Crystal	Space group	Case	Theory	Valence band maximum below the vacuum level [eV]	measured
hexagonal TiRbPBr2 (11-20)	P-6m2, no. 187	4.2-Å-thick slab	DFT (PBEsol)	3.53	-
tetragonal ordered Sn0.5Ge0.5O2 (001)	I4_1/a, no. 88	10.7-Å-thick slab	r2SCAN meta-GGA	8.19	-
half-Heusler BiCoZr (110)	-	4.4-Å-thick slab	DFT (PBE)	3.89	-
beta-silicon nitride (0001)	P6_3/m, no. 176	4.4-Å-thick slab	DFT (PBEsol)	5.88	-
monoclinic Ag4GeCS6 (010)	Cm, no. 8	5.9-Å-thick slab	r2SCAN meta-GGA	5.61	-
NaCrSe2	R-3m	(11-20) surface, 7.6 Å film	DFT (PBE)	4.16	-
akimotoite (magnesium metasilicate)	-	(10-11) surface, 15.6-Å-thick slab	PBE+D3(BJ)	5.49	-
monoclinic Ge7C (010)	Cm, no. 8	3.8-Å-thick slab	PBE+D3	5.00	-
2H-MoTe2	P63/mmc	sheet, 1 layer	HSE06@PBE	4.94	MoTe2 (P63/mmc): ionisation energy 4.9 eV ((0001) face, photoemission)
rhombohedral ordered In0.2Al0.8P (11-20)	R3m, no. 160	3.9-Å-thick slab	DFT (PBEsol)	5.91	-
monoclinic CoIn2Na3O6 (010)	C2/m, no. 12	4.7-Å-thick slab	DFT-LDA	3.84	-
NaCl-type strontium telluride (110)	-	11.9-Å-thick slab	WC	3.70	-